Simulation summary

[DFT-r2SCAN] ordered ScAs0.25Sb0.75 in Cmmm (remark: without LO-TO splitting): highest zone-center phonon frequency = 266 cm-1
[DFT-PBEsol] potassium gold sulfide (KAuS) in Cmcm: formation energy = -0.73 eV/atom
[DFT-r2SCAN] SrCoO2 in P3121: calculated band gap = 0.27 eV
[PET-OMat-S (machine-learned potential)] Cd2MgBeS2Se2 in Pm: formation energy = -0.82 eV/atom
[DFT (LDA)] titanium iridium bismuth antimonide (Ti2Ir2BiSb) in P-4m2: hole mass (harmonic mean over directions) = 0.520 m_e, shear modulus (Hill average) = 58.48 GPa, Young's modulus (Hill average) = 157.5 GPa, elastic constant C11 = 251.3 GPa, elastic constant C12 = 128.2 GPa
[HLE17] indium selenide (InSe3) in P1: mean electron effective mass = 0.38 m_e
[HISS] RhSbSe in P213: calculated smallest direct gap = 1.846 eV
[SevenNet-0+D3(BJ) (machine-learned potential)] ordered Cs0.5K0.5HBr2 in I422: formation energy = -1.24 eV/atom